formula & symmetry & functional & COOH adsorption energy (RPBE) [eV] & HCOO adsorption energy (RPBE) [eV] & difference in adsorption energies ΔΔE_ads(COOH − HCOO) at the RPBE level [eV] \\
\hline
PtIn(10$\bar{1}$0) surface & P6$_3$/mmc & RPBE & -0.01 & -0.83 & 0.82 \\